r²SCAN run on Nb2InC MAX phase (space group P63/mmc) finished: density = 8.20 g/cm³, cohesive energy = 6.24 eV/atom, states at Fermi level = 0.425 per eV per atom; vs lab value: density = 8.3 g/cm³
r²SCAN+rVV10 run on Sr3Sc4O9 (space group R32) finished: density = 4.49 g/cm³, energy above competing phases = 46 meV/atom, cohesive energy = 6.61 eV/atom
r²SCAN run on Fe5Si2B (space group I4/mcm) finished: density = 6.87 g/cm³, energy above competing phases = 45 meV/atom, cohesive energy = 5.08 eV/atom, states at Fermi level = 0.69 per eV per atom
r²SCAN+rVV10 run on Na3AlF6 (space group P21/c) finished: density = 3.10 g/cm³, energy above competing phases = -35 meV/atom, cohesive energy = 4.68 eV/atom; vs lab value: density = 2.9 g/cm³ (monoclinic, 293 K)
r²SCAN+rVV10 run on wurtzite ZnTe (space group P63mc) finished: density = 5.68 g/cm³, energy above competing phases = 6 meV/atom, cohesive energy = 2.60 eV/atom; vs lab value: ZnTe (ZnS type, F-43m): cohesive energy = 109 kcal/mol, or 2.36 eV per atom (atomization enthalpy at 298 K, thermochemical cycle); ZnTe (zincblende, F-43m): density = 5.7 g/cm³
r²SCAN run on Ti4MoC5 (space group C2/m) finished: density = 5.70 g/cm³, cohesive energy = 7.06 eV/atom, states at Fermi level = 0.279 per eV per atom
r²SCAN+rVV10 run on Li3TbTe3 (space group R-3) finished: density = 4.87 g/cm³, energy above competing phases = 31 meV/atom
r²SCAN+U+rVV10 run on Ga2VO4 (space group Imma) finished: density = 5.82 g/cm³, energy above competing phases = 43 meV/atom, states at Fermi level = 0.05 per eV per atom